First-principles data

## initially clean NiAl(110) after adsorption of 4.3 N atoms per nm², 0.92 nm² slab cell
RPBE//r²SCAN+rVV10 results
remark: a rebuilt layer, which a real surface needn't reach; r2SCAN+rVV10 missed its lab check on level shifts
change in surface work function compared with the surface before modification: -0.38 eV